TiPt$_4$Ni$_3$Si$_8$ (Pm) | optPBE-vdW | D(E) averaged from about 0.4 eV below to about 0.4 eV above E$_F$ 0.422 states/eV per atom